First-principles data

crystal & space group & case & functional & result & experiment \\
\hline
Fe$_7$CoAlSn & R3m, rhombohedral & compare: mixture & RPBE against the same mixture relaxed again & ΔE$_{RPBE}$ vs. competing-phase mixture 59 meV/atom & - \\
OsSbSe & P2$_1$/c, monoclinic & - & r2SCAN+rVV10 & theoretical density 10.84 g/cm3; energy relative to competing phases -71 meV/atom; cohesive energy per atom 4.94 eV atom⁻¹ & density = 10.89 g/cm³ (arsenopyrite type, 298 K, X-ray density) \\
Ta6Mo12Ga5AlB24 & P-62m & - & r²SCAN & theoretical density 9.29 g/cm3; energy relative to competing phases 56 meV/atom; cohesive energy per atom 6.37 eV atom⁻¹; N(E$_F$) 0.41 per eV per atom & - \\
La2CuSiN4 & P-1 & - & r²SCAN & formation enthalpy -1.1 eV atom⁻¹ & - \\
LiCuZnIn$_2$Te$_5$ & P1, triclinic & - & r2SCAN+rVV10 & formation enthalpy -0.5 eV atom⁻¹ & - \\
LiGdCl$_2$ & P6$_3$/mmc, hexagonal & - & HSE06 & theoretical energy band gap 0.2 eV & - \\
cubic perovskite SrTiO$_3$ & - & - & r²SCAN & theoretical density 5.11 g/cm3; energy relative to competing phases -46 meV/atom; cohesive energy per atom 6.45 eV atom⁻¹ & density = 5.12 g/cm³ (293 K) \\
skutterudite BaFe$_4$Sb$_{12}$ & - & double counting: fixed, bands: r2scan, kelvin: 600 & r2SCAN+DMFT at 600 K with a fixed double counting & magnetic-ion share of the DMFT DOS at the gap edge where that share is smaller (0 if gapless or if a wide band sets the gap) 0.00 % & - \\
Be$_3$(BO$_3$)(CO$_3$)(OH) & P2$_1$, monoclinic & - & HSE06 & Young's modulus E from the HSE06 hybrid functional 115 GPa; G$_{HSE06}$ 46 GPa; HSE06 bulk modulus 71 GPa; specific modulus of elasticity 53.0 GPa cm³/g & - \\
Cr$_2$Ga$_2$C & P6$_3$/mmc, hexagonal & - & r²SCAN & bulk modulus 138 GPa & - \\
Mn$_2$RhIr & Cmmm, orthorhombic & - & r²SCAN & theoretical density 12.39 g/cm3; energy relative to competing phases 1 meV/atom; cohesive energy per atom 5.20 eV atom⁻¹; N(E$_F$) 0.69 per eV per atom & - \\
CdMn$_2$UO$_6$ & R3, rhombohedral & - & r2SCAN+U & largest atom-resolved magnetic moment 4.19 μ_B; magnetization 0.00 T; energy gain of the FM state over the most stable alternative spin configuration -17 meV per magnetic atom & - \\